Task: estimate the DFT (LDA) result for monoclinic Sn<sub>2</sub>CaSrTeS<sub>3</sub> in Pm, #6 (remark: doubtful: it includes the strain energy of another functional's geometry).
Answer: energy of formation -1.20 eV/atom